DFT results

Within BLYP, KB<sub>6</sub> (Pm-3m) is found to have an average volume per atom of 10.9 A^3/atom.
tetragonal CaWO<sub>4</sub> was studied in r2SCAN+D3, where its high-frequency dielectric constant ε<sub>∞</sub> equals 3.64. Measurements on it find an electronic permittivity of 3.4 (in the basal plane).
VCl<sub>3</sub> (R-3) was studied in HSE06+D3, where its ΔH<sub>f</sub> equals -1.70 eV per atom. Measurements on VCl3 (R-3) find a formation enthalpy of -580.7 kJ/mol, or -1.505 eV/atom (298 K).
KAg<sub>2</sub>SbS<sub>3</sub> (P-1) was studied in DFT (PBEsol), where its ΔH<sub>f</sub> equals -0.45 eV per atom.